Compound  Space group  Case  Method  Remark  E_B(Hf 4f) − E_B(Hf 4f, perfect crystal) [eV]  Final-state term of the Hf 4f CLS (referenced to the defect-free bulk) [eV]
monoclinic hafnium oxide  P21/c, no. 14  Ta interstitial (Ta_i), charge +3, atom: Hf with 7 O at 2.03 to 2.33 Å and 1 Ta at 2.52 Å, 2.5 Å from the defect  r²SCAN ΔSCF  such values missed their lab check, which had only other elements; the ground state's spin is unsure; the frozen core may make Hf's shifts 10 to 20% too large; less sure, as charge may have moved towards the hole  -0.82  -0.55